DFT results

GGA-PBE run on TiAl3C3 (#194) finished: V/N = 11.1 Å3/atom